Calculated properties

Al$_{2}$Ga$_{3}$N$_{3}$O$_{3}$ [Pmm2] by MS0 → energy relative to the composition-weighted average of Al$_{5}$N$_{3}$O$_{3}$ and Ga$_{5}$N$_{3}$O$_{3}$ in their Pmm2 forms 21.67 meV atom⁻¹